DFT results

CaFe2O4-type calcium gallate, neutral missing Ca atom, calcium-rich environment; r2SCAN meta-GGA; formation enthalpy: 8.33 eV
rhombohedral Hf12ZrN7 [R-3], neutral missing Hf atom, 18f site at (0.05, 0.88, 0.33), Hf-rich conditions; r2SCAN meta-GGA; energy of formation with atoms fixed at their unrelaxed positions: 3.37 eV; change in total magnetization: 0.0 μ_B
tetragonal BaYFe2O5(102) surface [P4/mmm], half a plane of O termination above O and O, from the bulk band edges; r2SCAN+U; ionization energy: 4.09 eV
hexagonal ordered LaNiGe0.5Si0.5(10-12) surface [P-6m2], NiGe termination above 2 La; r2SCAN meta-GGA; electron work function: 3.51 eV
bowieite (rhodium(III) sulfide), (001) surface plane, half a plane of S termination above S and Rh, from the bulk band edges; r2SCAN meta-GGA; ionization energy: 5.88 eV
CsTmZnSe3 [Cmcm], Cs on Tm's site; HSE06 hybrid DFT (remark: further charges may be stable; 4f levels left out); (2−/0) transition level above the valence band: 1.00 eV; (2−/0) transition level below the conduction band: 2.06 eV
cubic Mg3Mo2Al18(110) surface [Fd-3m], Al (out of Mg2MoAl4) termination above 3 Al; r2SCAN meta-GGA; electron work function: 4.74 eV
monoclinic CsAg3Se2(010) surface [C2/m], CsAg3Se2 termination above CsAg3Se2, from the bulk band edges; r2SCAN+rVV10; E_vac − E_CBM: 3.89 eV
rhombohedral ordered MgTe0.25Se0.75 [R3m]; r2SCAN+rVV10; ΔE_hull: 37 meV/atom; cohesive energy per atom: 3.56 eV per atom; volumetric mass density: 3.45 g/cm^3; SOC-corrected formation energy: -1.321 eV per atom
monoclinic BaSrMgSi2O7 [P2_1], missing Si atom, 2a position (0.44, 0.47, 0.6), optimal growth conditions for forming this defect; r2SCAN with HSE06 band edges; formation energy (E_F = E_g/2): 5.01 eV
γ0-lithium zinc silicate(010) surface, LiZnO2 termination above SiO; r2SCAN meta-GGA; E_surf: 0.88 J m-2
BSeF [Pm]; r2SCAN+rVV10; overall nucleus-to-nucleus thickness of the 2D sheet: 3.81 Å; interlayer spacing in the crystal: 5.94 Å; shortest interlayer contact: 2.86 Å
zinc-blende InP [F-43m], (100) surface, ending in half a plane of In over P; r2SCAN+rVV10; E_surf: 1.09 J m-2; vs lab value: InP (F-43m): surface energy = 0.86 J/m² (single crystal, (110) face, indentation bend fracture)
orthorhombic GePSe [Pnna]; HSE06 hybrid DFT; theoretical E_g (1L): 2.63 eV
triclinic NaP15 [P-1], O substituting for P, Wyckoff site 2i, x = 0.11, y = 0.91, z = 0.35; DD-RSH-CAM; (−/+) transition level above the valence band: 1.56 eV; (−/+) transition level below the conduction band: 0.63 eV
rhombohedral lithium tantalate [R3c], vacancy-mediated F diffusion on the O sublattice, q = +1; r2SCAN meta-GGA; E_m (along [1 2 -1] and possibly other directions): 2.03 eV; highest saddle-point energy for solute jumps: 2.03 eV; three-dimensional diffusion barrier (upper limit): 2.00 eV